| Compound | Symmetry | Case | Theory | Bader charge of Ca [e] | Magnetic moment of Ca [μB] | Relaxation volume [Å³] | Shortest Ca-Si distance [Å] | Shortest Ca-Ru distance [Å] |
|---|---|---|---|---|---|---|---|---|
| cubic ruthenium monosilicide (RuSi) | Pm-3m | Ca-on-Ru substitution (CaRu) | r²SCAN | 1.09 | 0 | 12.6 | 2.67 | 2.94 |